DFT results

Crystal  Space group  System  Theory  Remark  Result
Pd3Zn  P-6m2  on the lattice of Cu3Zn  rSCAN  -  electronic density of states near the Fermi level (within about 0.2 eV) 0.674 states/eV per atom; mean magnitude of the group velocity on the Fermi surface 5.045 10⁵ m/s
Ge2Te3  #166  -  r2SCAN+rVV10  -  electronic density of states near the Fermi level (within about 0.2 eV) 0.528 states/eV per atom
TiIrRhCu  #216  -  PBEsol  -  formation energy -0.48 eV atom⁻¹
Sr2IrH5  #107  -  LDA  -  lowest zone-centre optic mode frequency (negative when imaginary) 118.4 cm-1
LaYGaSn  Amm2  -  HSE06  -  lowest zone-centre optic mode frequency (negative when imaginary) 77.08 cm-1
MgTa2O6  #44  -  MACE-MPA-0 (machine-learned potential)  -  lowest zone-centre optic mode frequency (negative when imaginary) 68.64 cm-1
SnPb3F4Br4  Cm  -  HSE06  doubtful: it includes the strain energy of another functional's geometry  enthalpy of mixing ΔH_mix from the P21/m end members SnFBr and PbFBr -0.941 meV per atom
W3VC2N2  R-3m  -  HSE06  doubtful: it includes the strain energy of another functional's geometry  formation energy 0.02 eV atom⁻¹
Mg2CdZn2O5  R-3m  -  BEEF-vdW  -  hole effective mass mh* harmonically averaged over directions 1.288 m₀
Ba2AgP  R3m  -  LDA  -  compression modulus 31 GPa
In2Ga3As4Sb  #160  -2% (0001) biaxial strain  SG4  -  strain energy 8.133 meV per atom; average of the two in-plane principal stresses (tension taken as positive) -2.437 GPa
V3B4  #71  uniaxial [100] strain of -1%  PET-OMat-S (machine-learned potential)  -  strain energy 1.517 meV per atom; stress along the uniaxial loading direction (positive for tension) -5.694 GPa